HSE06 on r²SCAN geometries gives an O atom (bonded to 2 In and 1 Zn; 1.70 Å from the defect) at interstitial H (charge +1; as a hydroxyl; nearest metals Ga at 2.5 Å, Ga at 2.5 Å, Zn at 2.6 Å, In at 2.9 Å and In at 3.2 Å) in a-InGaZnO4 (low density, 4.75 g/cc) (remark: such values missed their lab check; a learned potential made the glass; the structure isn't a minimum in HSE06) an electric quadrupole coupling constant C_Q of the O-17 nucleus of -3.64 MHz.